First-principles data

r2SCAN+rVV10 on rescaled r2SCAN geometries run on orthorhombic SiTi in #62, He trapped at a vacancy of Si, He adjacent to 3 Ti (remark: not checked against measurements) finished: binding energy of interstitial He to the vacancy (positive if they attract, without zero-point energy) = 2.93 eV, binding energy of interstitial He to the vacancy (positive if they attract, with zero-point energy from r2SCAN) = 2.93 eV